First-principles data

α-cristobalite SiO2(101) surface with 4.9 single silanol groups/nm², reaction O-Zr(NEtMe)3* + N2H4 → O-Zr(NEtMe)2(NHNH2)* + HNEtMe (co-reactant's ligand exchange; following O-H* + Zr(NEtMe)4 → O-Zr(NEtMe)3* + HNEtMe; the grafted Zr is bonded to one O and one OH of the surface), 1.63 nm² surface cell by transition-state theory on HSE06-D3(BJ)//r²SCAN+rVV10 with a ωB97M-V cluster correction (remark: r2SCAN+rVV10 missed its lab check on barriers; a barrierless path may exist; a higher saddle may lie on the way; a lower path may exist) -> log10 of the rate constant of crossing the barrier in s⁻¹ (from the adsorbed state, 100 °C) 2.1, log10 of the rate constant of crossing the barrier in s⁻¹ (from the adsorbed state, 200 °C) 4.2, log10 of the rate constant of crossing the barrier in s⁻¹ (from the adsorbed state, 300 °C) 5.6, log10 of the rate constant of crossing the barrier in s⁻¹ (from the adsorbed state, 400 °C) 6.6
Ge(110), with one H on each top Ge atom, etch step (*Ge)(*GeH)2GeF + HF(g) + HF(g) → (*GeH)2GeF2 + *GeH + HF(g) (HF breaking the Ge-Ge back bond, with a second HF as the proton's relay), 1.36 nm² cell by transition-state theory on HSE06-D3(BJ)//r²SCAN+rVV10 (remark: r2SCAN+rVV10 missed its lab check on barriers; the relay never takes the proton) -> log10 of the rate constant of crossing the barrier in s⁻¹ (from the adsorbed state, 25 °C) -20.1, log10 of the rate constant of crossing the barrier in s⁻¹ (from the adsorbed state, 250 °C) -6.2, log10 of the rate constant of crossing the barrier in s⁻¹ (from the adsorbed state, 600 °C) 1.1
hydrogen-passivated (2×1) reconstruction of the silicon (001) surface, outside the reaction site, reaction Si4H10(g) → Si2H5* + Si2H5* (dissociative adsorption) at the two atoms of one dimer (bare Si and bare Si), surface cell area 2.36 nm² by transition-state theory on HSE06-D3(BJ)//r²SCAN+rVV10 with a ωB97M-V cluster correction (remark: r2SCAN+rVV10 missed its lab check on barriers; a lower path may exist) -> log10 of the rate constant of crossing the barrier in s⁻¹ (from the adsorbed state, 800 °C) 9.8, log10 of the rate constant of crossing the barrier in s⁻¹ (from the adsorbed state, 1000 °C) 10.3
NH2/NH-terminated a-Si3N4 (4.3 NH2 nm⁻², 4.3 NH nm⁻²), etch step (*N)SiF3 + HCl(g) → *NH + SiClF3(g) (HCl breaking the last Si-N back bond; once the site has reacted with 2 HF), reacting Si initially has nearest neighbors F at 1.58, 1.58 and 1.58 Å and N at 1.67 Å and loses its bond to the one at 1.67 Å, 1.16 nm² cell by transition-state theory on RPBE//r²SCAN+rVV10 (remark: r2SCAN+rVV10 missed its lab check on barriers; a higher saddle may lie on the way; a proton is already shared or passed in the adsorbed state; its edge-sharing tetrahedra may be unusually reactive; one patch of a glass that a learned potential made; one site of one small amorphous model; the surface is metastable, as it has a lower form; this method's largest rise lies between other states) -> log10 of the rate constant of crossing the barrier in s⁻¹ (from the adsorbed state, 25 °C) -9.4, log10 of the rate constant of crossing the barrier in s⁻¹ (from the adsorbed state, 250 °C) -0.1, log10 of the rate constant of crossing the barrier in s⁻¹ (from the adsorbed state, 600 °C) 4.9